Computed values

CdZn$_3$O$_2$S$_2$ (C2) by HSE06 → average distance from Cd to its 2 nearest neighbors 2.224 angstrom, average distance from Zn to its 2 nearest neighbors 2.001 angstrom
Hg$_5$CdS$_4$Se$_2$ (P1) by rVV10 → average distance from Cd to its 2 nearest neighbors 2.608 angstrom